Within DFT-r2SCAN, Ge1 Ir1 Pd1 (space group P4/nmm) is found to have an average DOS within approximately ±0.2 eV of the Fermi level of 0.621 states/eV per atom. Cd1 Pd1 (space group P-6m2) was studied in PBEsol+SOC, where its average DOS within approximately ±0.2 eV of the Fermi level equals 0.420 states/eV per atom and its mean Fermi speed equals 7.679 10⁵ m/s. Ni3ISn2N (space group R3m) (-1.5% uniaxial strain along [1-100], other dimensions held) was studied in DFT-PBEsol, where its average DOS within approximately ±0.2 eV of the Fermi level equals 0.471 states/eV per atom, its energy difference ΔE with respect to the unstrained lattice equals 1.063 meV atom⁻¹ and its applied uniaxial stress (σ > 0 for tension) equals -1.247 GPa. Within PW91, C5 Nb1 Ta4 (space group I4/mmm) ([001]–[110] shear strain: +1.2%) is found to have an average DOS within approximately ±0.2 eV of the Fermi level of 0.324 states/eV per atom.